With HSE06 (partly with r²SCAN force constants) + T-matrix and Boltzmann transport, we obtain for interstitial platinum (Pt_i) in 4H-silicon carbide (direction-averaged, 4H stacking, 1 × 10²⁰ uncharged defects per cm³) (remark: the same calculation in r2SCAN missed its lab check; from a small supercell, whose images affect the defect strongly) a reduction of the lattice thermal conductivity at 300 K of 79 % and an added thermal resistivity at 300 K of 8.0 m K/kW.
Calculations on Mn on Zn's site in wurtzite ZnO [P63mc] (charge +1, 4 unpaired electrons, no free-carrier scattering, 1e20 defects/cm³, averaged over directions) with PBEsol (partly with r²SCAN force constants) + T-matrix and Boltzmann transport (remark: the same calculation in r2SCAN missed its lab check on dopants that give free carriers; the defect's scattering is probably a little low; leaves out scattering by the defect's spin or reorientation; from a small supercell, whose images affect the defect strongly; sensitive to a small gap between the defect's levels) yield a reduction of the lattice thermal conductivity at 300 K of 25 % and an added thermal resistivity at 300 K of 7.0 m K/kW.
Calculations on Co on Hf's site in monoclinic HfO2 [P21/c] (charge -2, 3 unpaired electrons, no free-carrier scattering, 1e20 defects/cm³, averaged over directions) with r²SCAN + T-matrix and Boltzmann transport (remark: this method missed its lab check on dopants that give free carriers; the defect's scattering is probably a little low; leaves out scattering by the defect's spin or reorientation; the host's anharmonic force constants fit less well than usual) yield a reduction of the lattice thermal conductivity at 300 K of 14 % and an added thermal resistivity at 300 K of 12 m K/kW.
Calculations on a cobalt atom occupying a zinc lattice site (Co_Zn) in indium gallium zinc oxide (ZnInGaO4) [R3m] (direction-averaged, ordered cell, neutral charge state with 3 unpaired electrons, n_def = 1×10^20 cm^-3) with HSE06 (partly with r²SCAN force constants) + T-matrix and Boltzmann transport (remark: the same calculation in r2SCAN missed its lab check; leaves out scattering by the defect's spin or reorientation; the real, disordered material conducts heat much less well; probably a little high, from the phonon mesh) yield a reduction of the lattice thermal conductivity at 300 K of 0.80 % and an added thermal resistivity at 300 K of 0.33 m K/kW.
With r²SCAN + T-matrix and Boltzmann transport, we obtain for a carbon atom occupying a selenium lattice site (C_Se) in zinc blende ZnSe [F-43m] ([defect] = 1×10²⁰ cm⁻³, q = -2, ignoring scattering from mobile carriers) (remark: this method missed its lab check on dopants that give free carriers; the defect's scattering is probably a little low) a reduction of the lattice thermal conductivity at 300 K of 24 % and an added thermal resistivity at 300 K of 17 m K/kW.
With r²SCAN + T-matrix and Boltzmann transport, we obtain for a carbon atom occupying an indium lattice site (C_In) in zinc blende indium phosphide (defect charge -1, C in a relaxed off-site position, scattering by free carriers excluded, 1e20 defects per cm³) (remark: this method missed its lab check on dopants that give free carriers; the defect's scattering is probably a little low; rough, as its electronic state depends on the k-points) a reduction of the lattice thermal conductivity at 300 K of 70 % and an added thermal resistivity at 300 K of 36 m K/kW.
With HSE06 (partly with r²SCAN force constants) + T-matrix and Boltzmann transport, we obtain for Bi on Ga's site in wurtzite GaN [P63mc] (charge +2, no free-carrier scattering, 1e20 defects/cm³, averaged over directions) (remark: the same calculation in r2SCAN missed its lab check on dopants that give free carriers; the defect's scattering is probably a little low; from a small supercell, whose images affect the defect strongly) a reduction of the lattice thermal conductivity at 300 K of 61 % and an added thermal resistivity at 300 K of 6.6 m K/kW.